r2SCAN gives amorphous indium zinc oxide (2:1 In:Zn) with one O replaced by N (charge -1, as a nitride ion, with N bonded to In at 2.08 Å, In at 2.15 Å, In at 2.17 Å, In at 2.21 Å) (remark: a learned potential made the glass) a highest harmonic vibrational frequency of the defect atoms (host fixed) of 669 cm^-1 and an atoms-in-molecules (AIM) charge on that nitrogen atom of -1.52 e.